PET-MAD-S 1.6 (machine-learned potential) gives rhombohedral RbTaI6 in R-3m (remark: doubtful: it relaxed to a cell whose proportions differ from the given one's by over 8%; without LO-TO splitting) a maximum zone-center phonon frequency (no LO-TO splitting) of 164 cm-1.
PBEsol gives monoclinic NiPd3Au2Sn8 in Pm a V/N of 21.1 Å³ per atom.
HSE06 gives tetragonal RuCu4Ni4 in I4/mmm a DOS within ~0.2 eV of E_F of 0.291 states/eV per atom, a spin polarization near the Fermi level of -23.57 % and a largest single-site spin moment (m_max) of 1.735 μB.
PBEsol gives ZrPdCuIn in F-43m a stiffness matrix element C44 of 75.44 GPa, a ν_VRH of 0.362, a polycrystalline longitudinal sound velocity of 4.682 km/s, a polycrystalline transverse sound velocity of 2.175 km/s and a Θ_D (elastic) of 284.9 K.
PBEsol predicts that UHg2 in P6/mmm has a minimum optical phonon frequency ω_min at the Γ point (imaginary modes negative) of 48.54 cm-1.
MACE-MPA-0 (machine-learned potential) gives Hg2ZnSeTe2 in P3m1 a minimum optical phonon frequency ω_min at the Γ point (imaginary modes negative) of 23.22 cm-1.
PBEsol gives Heusler Co2MnGa in Fm-3m (-0.8% uniaxial strain along [110]) a V/N of 11.1 Å³ per atom.
r2SCAN gives monoclinic Y2FeCoGe4 in C2 (chemically ordered, C2) an enthalpy of formation of -0.50 eV atom⁻¹.
HSE06+D3 gives orthorhombic SeOH2 in Pca2_1 a distance from selenium to the furthest atom in its first coordination sphere of 1.478 Å.
r2SCAN gives tetragonal LaCu6As2 in P4/mmm an a of 3.998 Å, a unit cell dimension c of 8.748 Å, a calculated density of 7.955 g/cm^3 and an average distance from each atom to its closest neighbor of 2.530 Å.
PBEsol gives CdSiO3 in P21/c a minimum optical phonon frequency ω_min at the Γ point (imaginary modes negative) of 39.62 cm-1, an average ε_∞ of 3.418 and a direction-averaged n(0) of 1.849. Experimentally, CdSiO3 (orthorhombic) has a refractive index of 1.739 (at 589 nm, single value listed).
HSE06 gives trigonal ScCsTe2O8 in P-3m1 an effective mass of electrons of 0.57 m_e.
PBEsol predicts that tetragonal WMn2Ge in P4/mmm has a reflectivity R(λ = 589 nm) of 63.03 %, a n at 193 nm of 1.585 and an optical constant k at λ = 193 nm of 2.850.
r2SCAN gives hexagonal Mn2Ge in P6_3/mmc a DOS within ~0.2 eV of E_F of 0.505 states/eV per atom, a spin polarization near the Fermi level of 3.59 % and a largest single-site spin moment (m_max) of 3.032 μB.
r2SCAN predicts that monoclinic ordered SnCdSe1.5Te0.5 in C2/m has an average distance from the Sn site to its 4 nearest neighbors of 2.997 Å.
EAM (force field) predicts that tetragonal W2Co3Al3 in P4mm (remark: doubtful: it relaxed to a cell whose proportions differ from the given one's by over 8%) has a bulk elastic modulus of 139 GPa.
WC predicts that H8P2ClF in F-43m has an effective mass of electrons of 0.72 m_e.
HSE06 gives cubic LiBa4Bi3O12 in Im-3m (constrained to the LiBa4Ta3O12 lattice) (remark: doubtful: two programs disagree under PBEsol) a theoretical E_g of 2.36 eV.
evGW0@r2SCAN gives trigonal In3Al3Sb2As4 in P3m1 a theoretical smallest valence-to-conduction band gap at the same k-point of 1.051 eV and a median optical transition energy of 4.590 eV.
BLYP+D3 predicts that Mg4CdHgTe6 in P1 (remark: doubtful: it includes the strain energy of another functional's geometry) has an enthalpy of formation of -0.80 eV atom⁻¹.
PBE0 predicts that rhombohedral BaNiS2O8 in R-3 has a largest single-site spin moment (m_max) of 1.782 μB and a median optical transition energy of 16.56 eV.
PBEsol gives rhombohedral ordered Mg0.5Zn0.5Se0.5Te0.5 in R3m (remark: without LO-TO splitting) a maximum zone-center phonon frequency (no LO-TO splitting) of 307 cm-1.
PBEsol predicts that PtAg3 in Pm-3m has an a of 4.008 Å, a calculated density of 13.38 g/cm^3 and an average distance from each atom to its closest neighbor of 2.834 Å.
rSCAN predicts that MgPt2Al in P4/mmm has a DOS within ~0.2 eV of E_F of 0.277 states/eV per atom and an average Fermi velocity of 7.522 10⁵ m/s.